1. wolframite-type zinc tungstate, -1% uniaxial strain parallel to [001]: HSE06 computed E_gap 4.46 eV